DFT results

compound, theory, length of the breaking C-H bond in the transition state [Å], "imaginary frequency of the transition state (magnitude, rigid slab) [1/cm]", net Bader charge of the adsorbate at the transition state [e], ZPE correction to the forward barrier [eV]
Ni(CH2CHCH2)2* ⟶ Ni(CH2CHCH2)(CH2CCH2)* + H* at the Ni-terminated (100) facet of δ-phase Ni2Si (lattice constants b < a < c), rev-vdW-DF2, 1.90, 447, -0.58, -0.14
"H-transfer step from adsorbed CH3CHCH3 to the W(110) surface, CH3CHCH3* → CH3CCH3* + H*", rev-vdW-DF2, 1.62, 911, -0.72, -0.16